orthorhombic HfTiSi4 in No. 22, (110) slab, film thickness 4.2 Å by optB88-vdW -> work function Φ 3.51 eV
monoclinic AlCu in No. 12, (100) slab, film thickness 7.6 Å by GGA-PBEsol -> work function Φ 4.60 eV
orthorhombic NiGe in No. 62, (001) slab, film thickness 11.5 Å by GGA-PBEsol -> work function Φ 4.45 eV
trigonal TaWN2 in No. 156, (11-20) slab, film thickness 4.6 Å by GGA-PBE -> work function Φ 3.46 eV
WSiC2 in P63mc, (11-20) surface, 7.7 Å film by GGA-PBEsol -> work function Φ 4.71 eV
monoclinic Cu2GeSe3 in No. 9, (010) slab, film thickness 6.0 Å by PBEsol+D3(BJ) -> work function Φ 5.32 eV
3C-Ag, (111) slab, film thickness 21.5 Å by GGA-PBE -> work function Φ 4.38 eV [measured: work function 4.5 eV (single crystal, (111) face, 298 K, UPS secondary electron cutoff)]
trigonal WMoC in No. 156, (11-20) slab, film thickness 4.5 Å by GGA-PBEsol -> work function Φ 4.17 eV
trigonal PbGe3 in No. 156, (11-20) slab, film thickness 10.5 Å by PBE+D3 -> work function Φ 4.38 eV
tetragonal LuNi2B2C in No. 139, (100) slab, film thickness 6.8 Å by LDA -> work function Φ 4.58 eV
L12 Pt3Zn in Pm-3m, (111) surface, 6.7 Å film by LDA -> work function Φ 5.59 eV
monoclinic AuIn2Sn2 in No. 12, (001) slab, film thickness 12.7 Å by WC -> work function Φ 4.06 eV
Ni2SbTe2 in P63/mmc, (11-20) surface, 7.8 Å film by GGA-PBE -> work function Φ 4.73 eV
Heusler TiRu2Al in No. 225, (110) slab, film thickness 4.3 Å by r²SCAN -> work function Φ 4.64 eV
trigonal HfZrTaSe6 in No. 149, two-dimensional (2D) nanosheet, 1 layer thick by PBE+D3(BJ) -> work function Φ 4.99 eV
orthorhombic LiCu2F5 in No. 63, (001) slab, film thickness 4.9 Å by revPBE (remark: doubtful) -> work function Φ 6.45 eV